DFT results

compound; space group; case; functional; remark; result
CaGdTiTaO7; Imma; -; r2SCAN; -; "density 6.55 g/cm³; decomposition energy ΔEd (compound minus competing phases) 25 meV per atom; cohesive energy 6.97 eV/atom"
SnGeO4; Cmmm; temperature: 300; Boltzmann equation in r2SCAN; -; "BTE-calculated mean phonon thermal conductivity κph at room temperature using the r²SCAN functional 32.98 W/(m K); lowest directional κL at room temperature (r2SCAN) 26.3 W/(m K); κL anisotropy (max/min) at room temperature from the r²SCAN phonon BTE 1.45; mean phonon Γ/ω at room temperature (r2SCAN BTE) 1.05 %; off-diagonal share of the lattice thermal conductivity at room temperature from r2SCAN Boltzmann transport 0.82 %"
TiGe2O6; #162; temperature: 300, grain: 20; Boltzmann equation in PET-MAD, on a structure that the potential relaxed and DFT didn't; -; "mean phonon thermal conductivity κph at room temperature from the Peierls-Boltzmann equation with a learned interatomic potential 11.76 W/(m K); κph at room temperature along the most thermally conductive direction, from the BTE using a machine learning potential (MLP) 11.93 W/(m K); LTC in the most thermally resistive direction at room temperature from the phonon Boltzmann equation with MLIP force constants 11.44 W/(m K); max-to-min anisotropy ratio of the phonon thermal conductivity at room temperature from BTE calculations with a machine-learned force field 1.04; isotropic average of κl at room temperature in the absence of isotopic disorder (MLFF-based Boltzmann transport calculation) 11.99 W/(m K); mean frequency-normalised phonon linewidth at room temperature from MLIP-based Boltzmann transport 1.69 %"
InZnPS; #160; (11-23) slab; r2SCAN; may be polar; surface energy σ 0.76 J/m²